DFT results

We ran r2SCAN+D3(BJ)-ATM+SOC on RbI2 in I4/mmm and found that its volume is 48 Å³ per atom.